Computed values

* clean (001) surface of silicon with 2×1 periodicity, reaction Ge2H6(g) → Ge2H5* + H* (dissociative adsorption) at neighbouring atoms of two dimers in one row (bare Si and bare Si), 2.36 nm² cell: rev-vdW-DF2//r²SCAN+rVV10 (remark: not checked against measurements) precursor-state adsorption energy before reaction (negative = bound) -0.67 eV, ΔE_rxn from the separated reactants to the product -2.24 eV
* hydroxylated α-cristobalite SiO2(101) (4.9 OH/nm², single silanols), etch step (*O)3Si(OCH3) + H2O(g) → (*O)2Si(OCH3)(OH) + *OH (H2O breaking the Si-O back bond), 1.63 nm² cell: HSE06-D3(BJ)//r²SCAN+rVV10 (remark: not checked against measurements) adsorption energy of the pre-reaction complex (negative if exothermic) -0.69 eV, reaction energy ΔEr (product relative to isolated reactants) 0.66 eV, ΔEr for the best of the sites examined (separated reactants to product) -0.08 eV